Simulation summary

With PW6B95-D3(BJ)//ωB97X-D3(BJ), we obtain for the ligand-exchange pathway from BH2CH3 + SiH4 to BH3 + SiH3CH3 in the gas phase (remark: not checked against measurements) a reaction enthalpy at 298 K of 17.1 kJ/mol.

Calculations on the aqueous cleavage of the Si-O bond of Si(OSi(OH)3)F2-OSi(OH)3 (a cluster model of SiO2) by water (helped by H3PO4) (3 additional explicit H₂O, etchant at 1 mol L⁻¹, associative reaction path) with r2SCAN-D4/SMD//B3LYP-D4 (remark: this method missed its lab check; in ωB97M-V/SMD it lies below a neighboring minimum, so is no barrier from that side) yield a Gibbs energy of the third transition state relative to the separated reactants (H transfer, 25 °C) of 21.9 kJ/mol.

With DD-PBE0 on HSE06 geometries, we obtain for the Cr_Ti defect in rutile TiO2 (charge 0, spin 1, about C2 symmetry, nucleus: Ti with 6 O at 1.92 to 2.05 Å, 3.52 Å from the atom with the most spin, mean of 4 alike) (remark: not checked against measurements) a quadrupole coupling eQVzz/h of ⁴⁷Ti of -18.5 MHz.

With DD-r2SCAN, we obtain for the Pt_Si-Se_Si complex in diamond cubic Si (space group Fd-3m, No. 227) (charge-state-specific ground-state geometry) a relaxation volume (charge +2, Fermi level at the valence band top) of 2.8 Å³, a relaxation volume (charge +2, Fermi level at the conduction band bottom) of -2.7 Å³, a slope of the formation energy with tensile biaxial strain in the (001) plane (charge +2, Fermi level at the valence band top) of -22 meV/%, a slope of the formation energy with tensile strain under uniaxial stress along [110] (charge +2, Fermi level at the valence band top, minimum over orientations) of -73 meV/% and a slope of the formation energy with tensile strain under uniaxial stress along [110] (charge +2, Fermi level at the valence band top, maximum over orientations) of 52 meV/%.

Calculations on gaseous CoCp(thf) (name: (cyclopentadienyl)(tetrahydrofuran)cobalt) with B2GP-PLYP-D3(BJ)//ωB97X-D3(BJ) (remark: not checked against measurements) yield a vertical ionization energy of 5.93 eV and an adiabatic ionization energy of 5.83 eV.

With HSE06, we obtain for the Ca_Al-Si_Al complex in wurtzite AlN (space group P63mc, No. 186) (charge +1, spin 1/2, about C1 symmetry, nucleus: Al with 4 N at 1.86 to 1.94 Å, 1.94 Å from the atom with the most spin) (remark: the isotropic part lacks core polarization) a principal ²⁷Al hyperfine value (smallest in size) of -19.7 MHz, a principal ²⁷Al hyperfine value (middle in size) of -22.1 MHz and a principal ²⁷Al hyperfine value (largest in size) of -23.0 MHz.

Calculations on the ligand transfer F* + Zn(C2H5)2 → C2H5* + ZnF(C2H5), which hands C2H5 to a top Al atom (originally bonded to 2 O and 2 F) on F-terminated α-Al2O3(0001) (10.2 F/nm²) (simulation cell with a 1.37 nm² cross-section parallel to the surface) with ωB97M-V//r2SCAN+rVV10 (remark: not checked against measurements; the starting site has a lower form) yield an adsorption energy before reaction (negative if bound) of -0.74 eV, a reaction energy (from the separated reactants to the separated products) of 0.38 eV, a reaction energy (from the separated reactants to the adsorbed products, before desorption) of -0.78 eV and a desorption energy of the gaseous product of 1.16 eV.

With rev-vdW-DF2, we obtain for Ni(EtCp)2 adsorbed on Al/Ni-terminated NiAl(110) precovered with 2.4 (EtCp) per nm² (1.64 nm² of surface per periodic cell) (remark: the search may have missed a lower arrangement of the layer) a longest C-C bond length within the adsorbate of 1.53 Å and a longest Ni-C bond length within the adsorbate of 2.21 Å.